Computed values

At the LDA level, Pt4O4Se3S (space group P3m1) (remark: doubtful: it includes the strain energy of another functional's geometry) shows a formation energy referenced to the P3m1 phases of PtOSe and PtOS of -0.185 meV per atom.